Computed values

[r2SCAN+rVV10] Pm-3m MgPd(111) on R-3m SrUO4(01-12) (remark: this method failed a lab check: work of separation): work of separation per unit area = 1.25 J/m2
[r2SCAN+rVV10] nickel disilicide (110) (Fm-3m) on gallium nitride (11-20) (P6_3mc) (remark: this method failed a lab check: work of separation): work of separation per unit area = 1.52 J/m2
[r2SCAN+rVV10] SrCuAs(10-10) (P6_3/mmc) on barium stannate (100) (Pm-3m): work of separation per unit area = 1.40 J/m2, shortest distance across the interface = 2.14 Å, interface dipole = 0.0138 eV
[r2SCAN+rVV10] lithium(111) (Im-3m) on Pd3Sn(111) (Pm-3m): work of separation per unit area = 2.14 J/m2, shortest distance across the interface = 2.45 Å, junction contact potential = -1.83 eV
[r2SCAN+rVV10] magnesium(10-10) (P6_3/mmc) on gadolinium aluminate (110) (Pnma) (remark: this method failed a lab check: work of separation): work of separation per unit area = 1.24 J/m2
[r2SCAN+rVV10] Zn3Mo2O9(101) (P2_1/m) on alumina(01-12) (R-3c): work of separation per unit area = 1.11 J/m2, shortest distance across the interface = 1.82 Å, interface dipole = 0.0649 eV
[r2SCAN+rVV10] Fm-3m Li2Se(111) on P63/mmc MoTe2(0001): work of separation per unit area = 0.288 J/m2, shortest distance across the interface = 3.17 Å, interface dipole = -0.252 eV
[r2SCAN+rVV10] N-ended ditantalum nitride (11−21) with a gold(001) overlayer: interface separation energy = 1.92 J/m2, work of adhesion (lesser of the work of separation and twice the metal surface energy) = 1.92 J/m2, θc = 67.8 °, separation between the metal and substrate slabs = 1.73 Å
[r2SCAN+rVV10] Fd-3m Ge(100) on Pm-3m SrTiO3(100): work of separation per unit area = 1.40 J/m2, shortest distance across the interface = 1.97 Å, interface dipole = 3.38 eV
[r2SCAN+rVV10] gadolinium scandate (001) (Pnma) on bismuth ferrite (11-20) (R3c), lattice match 2: work of separation per unit area = 2.87 J/m2, shortest distance across the interface = 1.97 Å, interface dipole = -0.813 eV
[r2SCAN+rVV10] Zr3Te(110) (I-4) on praseodymium scandate (100) (Pnma) (remark: this method failed a lab check: work of separation): work of separation per unit area = 2.18 J/m2
[r2SCAN+rVV10] manganese telluride (0001) (P6_3/mmc) on terbium oxytelluride (102) (I4/mmm), lattice match 2: work of separation per unit area = 0.392 J/m2, shortest distance across the interface = 3.27 Å, interface dipole = 0.763 eV
[r2SCAN+rVV10] Ni(001) on ZnAl2O4(001) (spinel structure) (remark: this method failed a lab check: a work of adhesion's change between two substrates): interface separation energy = 1.33 J/m2, work of adhesion (lesser of the work of separation and twice the metal surface energy) = 1.33 J/m2, θc = 123 °
[r2SCAN+rVV10] nickel monoaluminide (110) (Pm-3m) on HfIr3(100) (Pm-3m), lattice match 2: work of separation per unit area = 4.79 J/m2, shortest distance across the interface = 2.44 Å, junction contact potential = -0.249 eV
[r2SCAN+rVV10] Fm-3m Au(111) on P21/c Mg3P2O8(011) (remark: this method failed a lab check: work of separation): work of separation per unit area = 0.382 J/m2
[r2SCAN+rVV10] indium antimonide (110) (F-43m) on rubidium pentasulfide (001) (P2_12_12_1): work of separation per unit area = 0.263 J/m2, shortest distance across the interface = 2.65 Å, interface dipole = 0.820 eV
[r2SCAN+rVV10] SrBi2O4(100) (C2/m) on zinc sulfide (110) (F-43m): work of separation per unit area = 0.327 J/m2, shortest distance across the interface = 1.97 Å, interface dipole = -1.23 eV
[r2SCAN+rVV10] magnesium(10-10) (P6_3/mmc) on ZrNi3(10-11) (P6_3/mmc): work of separation per unit area = 3.39 J/m2, shortest distance across the interface = 2.44 Å, junction contact potential = -1.02 eV
[r2SCAN+rVV10] manganese aluminum (201) (P4/mmm) on copper(111) (Fm-3m), lattice match 2: work of separation per unit area = 2.75 J/m2, shortest distance across the interface = 2.33 Å, junction contact potential = -0.745 eV
[r2SCAN+rVV10] magnesium(0001) (P6_3/mmc) on titanium carbide (100) (Fm-3m), lattice match 2: work of separation per unit area = 1.65 J/m2, shortest distance across the interface = 2.18 Å, junction contact potential = -0.777 eV
[r2SCAN+rVV10] strontium zirconate (110) (Pm-3m) on gallium arsenide (110) (F-43m): work of separation per unit area = 1.36 J/m2, shortest distance across the interface = 1.89 Å, interface dipole = -0.981 eV
[r2SCAN+rVV10] Pd7Se4(100) (P2_12_12) on CoPt(001) (P4/mmm): work of separation per unit area = 3.07 J/m2, shortest distance across the interface = 2.30 Å, junction contact potential = 0.592 eV
[r2SCAN+rVV10] cesium bromide (110) (Pm-3m) on gallium arsenide (100) (F-43m): work of separation per unit area = 0.337 J/m2, shortest distance across the interface = 2.52 Å, interface dipole = -1.22 eV
[r2SCAN+rVV10] lead titanate (100) (P4mm) on niobium iron antimonide (110) (F-43m): work of separation per unit area = 1.80 J/m2, shortest distance across the interface = 2.00 Å, interface dipole = -0.475 eV